Task: estimate the r²SCAN+rVV10 result for an O atom (in a molecule with no bond to the surface; bonded to 3 H; donating 3 H bonds to O) of intact adsorbed H2O on AlN(0001) surface with 3/4 of the topmost Al atoms terminated by OH and the remaining 1/4 by H<sub>2</sub>O (areal coverage of 1.00 per square nanometer) (remark: the slab has an unscreened polarization field; the surface is metastable, as it has a lower form).
Answer: shortest bond length O-H 1.02 Å, longest bond length O-H 1.11 Å, shortest hydrogen-bond length from H to its acceptor (donated to O) 1.32 Å and height above the adsorbate-free surface's top heavy atom 1.5 Å